Crystal  System  Functional  Remark  Result
low-cristobalite SiO₂ (101) facet terminated by single silanols at 4.9/nm²  Ge atom (in GeH2; bonded to 2 H, and to O and Si of the surface) of reacted GeH2 (turned into GeH3O (with OH from the slab, on Si)), adsorbate coverage of 0.61 per nm²  HSE06 ΔSCF on r2SCAN+rVV10 geometries  not checked against measurements; a 3p hole stands in for the 3d one; other products may be lower  ΔBE(Ge 3d5/2) vs. gas-phase GeH₂ (reference Ge bonded to 2 H) -1.08 eV
fluorinated monoclinic HfO2(-111), with 18.3 F per nm²  ligand transfer F* + Hhfac → hfac* + HF, which hands hfac to a top Hf atom (originally bonded to 5 F and 3 O), 1.31 nm² cell  rev-vdW-DF2//r2SCAN+rVV10  r2SCAN+rVV10 missed its lab check on barriers; includes a rearrangement after desorption; the barrier may be largely the molecule's release from another site; the starting site has a lower form; the surface is metastable, as it has a lower form  effective activation energy Ea,eff (largest uphill climb from any state to a later one, desorption included) 1.17 eV